| Compound | Space group | Functional | Remark | ΔE_f [eV/atom] |
|---|---|---|---|---|
| Sn2TiS3Se3 | #146 | MACE-MPA-0 (machine-learned potential) | doubtful: it includes the strain energy of another functional's geometry | -0.6 |